Simulation summary

Task: estimate the r2SCAN+rVV10 result for CdBi2 in I4122.
Answer: single-crystal elastic constant C11 33.4 GPa, single-crystal elastic constant C12 32.2 GPa, single-crystal elastic constant C13 27.7 GPa, single-crystal elastic constant C33 52.6 GPa, single-crystal elastic constant C44 17.7 GPa and single-crystal elastic constant C66 23.4 GPa

Q: What does r2SCAN+rVV10 give for CeGdSi2Br2 in P3m1, #156?
A: The volume per atom is 26 Å3/atom.

Task: estimate the r2SCAN+rVV10 result for Rb2Ca2SbP in P4mm, #99.
Answer: EFG tensor eigenvalue V_zz for Ca -2.16 ×10²¹ V/m², Ca-site field-gradient asymmetry parameter 0.83, absolute value of the nuclear quadrupole coupling constant of calcium 2.13 MHz, highest Ca NQR frequency 0.423 MHz, EFG tensor eigenvalue V_zz for Sb 7.22 ×10²¹ V/m² and Sb-site field-gradient asymmetry parameter 0.00

Task: estimate the DFT-r2SCAN result for Lu5Si3O in I4/mcm.
Answer: μ_0M_s 0.062 T and spin polarization ratio at the Fermi level 71 %